Calculated properties

Calculations on Pt(111)-supported Pd3Au with an applied strain of +2% at 250 °C with RPBE harmonic vibrations yield a metal–CO stretching wavenumber at the top site of 434 cm-1 and a ν(C–O) of atop CO of 2058 cm-1.
With RPBE harmonic vibrations, we obtain for Ir3Zn/Os/Ir(111) under +2% strain at 210 °C a metal–CO stretching wavenumber at the top site of 499 cm-1 and a ν(C–O) of atop CO of 2019 cm-1.
With RPBE harmonic vibrations, we obtain for the Pd(111) surface at a temperature of 200 °C a metal–CO stretching wavenumber at the top site of 446 cm-1.
Calculations on Pd/Pt(111), 150 °C with RPBE harmonic vibrations yield a metal–CO stretching wavenumber at the top site of 444 cm-1.
Calculations on Cu/Ir(111) under +2% strain at 0 °C with RPBE harmonic vibrations yield a metal–CO stretching wavenumber at the top site of 412 cm-1.
Calculations on Pd3Ag/Rh(111) at +2% strain, 180 °C with RPBE harmonic vibrations yield a metal–CO stretching wavenumber at the top site of 413 cm-1 and a ν(C–O) of atop CO of 2046 cm-1.
With RPBE harmonic vibrations, we obtain for Ag(111)-supported Ag3Pd with an applied strain of −1% at 30 °C a metal–CO stretching wavenumber at the top site of 402 cm-1.
With RPBE harmonic vibrations, we obtain for Pt3Ge/Re/Ru(0001) under +2% strain at 250 °C a metal–CO stretching wavenumber at the top site of 423 cm-1 and a ν(C–O) of atop CO of 2057 cm-1.
With RPBE harmonic vibrations, we obtain for Re(0001)-supported Cu3Pt with an applied strain of −0.2% at 190 °C a metal–CO stretching wavenumber at the top site of 450 cm-1 and a ν(C–O) of atop CO of 2040 cm-1.
Calculations on the platinum (111) facet at a temperature of 180 °C and a strain of −2% with RPBE harmonic vibrations yield a metal–CO stretching wavenumber at the top site of 496 cm-1.
With RPBE harmonic vibrations, we obtain for Pt/Pd(111) at 150 °C with an interlayer of Os and −1% strain on the slab a metal–CO stretching wavenumber at the top site of 470 cm-1 and a ν(C–O) of atop CO of 2066 cm-1.
With RPBE harmonic vibrations, we obtain for Ag3Cu/Pt/Au(111) at −0.2% strain, 190 °C a metal–CO stretching wavenumber at the top site of 394 cm-1 and a ν(C–O) of atop CO of 2018 cm-1.
Calculations on the Ag3Pd/Pd(111) surface (T = 150 °C) with RPBE harmonic vibrations yield a metal–CO stretching wavenumber at the top site of 425 cm-1.
Calculations on Pt3In/Re/Rh(111) under +2% strain at 50 °C with RPBE harmonic vibrations yield a metal–CO stretching wavenumber at the top site of 436 cm-1 and a ν(C–O) of atop CO of 2044 cm-1.
Calculations on Re(0001)-supported Pt3Sn with an applied strain of +2% at 250 °C with RPBE harmonic vibrations yield a metal–CO stretching wavenumber at the top site of 421 cm-1 and a ν(C–O) of atop CO of 2047 cm-1.